| crystal | symmetry | theory | remark | enthalpy of mixing ΔH_mix from the R3m end members In4AlP3As2 and In4AlP3Sb2 [meV per atom] |
|---|---|---|---|---|
| In8Al2P6SbAs3 | Pm | r2SCAN | doubtful: it includes the strain energy of another functional's geometry | -0.938 |